DFT results

compound  system  method  remark  O 1s binding energy shift without final-state effects, relative to the O average in the defect-free film [eV]  O 1s binding energy shift without final-state effects, relative to the same atom in the absence of the defect [eV]
amorphous multicomponent oxide with In, Ga and Zn cations in a mole ratio of 2:3:1  O atom (bonded to 2 In and 1 Ga; 3.01 Å from the defect) at interstitial H (charge -1; as a hydroxyl; nearest metals In at 2.6 Å, In at 2.7 Å, In at 2.7 Å, In at 2.8 Å and In at 2.9 Å)  DFT-r2SCAN  not checked against measurements; a learned potential made the glass; it may ionize in a larger cell; metals trap two of the electrons, and in HSE06 such forms are almost never as stable as charge +1; includes a lasting rearrangement of the glass; without the cell's charged background, about 0.2 eV higher per unit of positive charge; with the core hole its sign may differ  -0.14  0.01
amorphous indium gallium oxide with an atomic In:Ga ratio of 1:5  O atom (bonded to 3 Ga; to 1 In and 3 Ga without the defect; 3.65 Å from the defect) at an O vacancy (charge +2; the missing O was bonded to 3 Ga; nearest metals Ga at 1.4 Å, Ga at 2.2 Å, Ga at 2.4 Å, Ga at 3.4 Å and Ga at 3.5 Å)  DFT-r2SCAN  not checked against measurements; a learned potential made the glass; the structure isn't a minimum in HSE06; includes a lasting rearrangement of the glass; without the cell's charged background, about 0.2 eV higher per unit of positive charge; with the core hole its sign may differ  -0.32  -0.44
amorphous indium gallium oxide with an atomic In:Ga ratio of 1:2  O atom (bonded to 1 In and 2 Ga; 3.39 Å from the defect) at an O vacancy (charge +2; the missing O was bonded to 1 In and 3 Ga; nearest metals Ga at 1.8 Å, Ga at 2.3 Å, In at 2.8 Å, Ga at 3.2 Å and Ga at 3.5 Å)  DFT-r2SCAN  not checked against measurements; a learned potential made the glass; without the cell's charged background, about 0.2 eV higher per unit of positive charge; with the core hole its sign may differ  0.21  -0.14
amorphous multicomponent oxide with In, Ga and Zn cations in a mole ratio of 1:1:2  O atom (bonded to 1 In, 1 Ga and 1 Zn; 3.90 Å from the defect) at interstitial H (charge -1; as H on metal; nearest metals Zn at 1.8 Å, Zn at 1.8 Å, Zn at 2.5 Å, Zn at 2.7 Å and In at 3.0 Å)  DFT-r2SCAN  not checked against measurements; a learned potential made the glass; usually not the lowest form at this charge; without the cell's charged background, about 0.2 eV higher per unit of positive charge; with the core hole its sign may differ  0.03  -0.07